Crystal  Symmetry  Theory  Remark  Formation enthalpy [eV/atom]
trigonal Hf2O9SnSr3  P-3m1, #164  SevenNet-0 (machine-learned potential)  -  -3.02
GaB5N6  P-62m  DFT-LDA  doubtful: it includes the strain energy of another functional's geometry  -1.23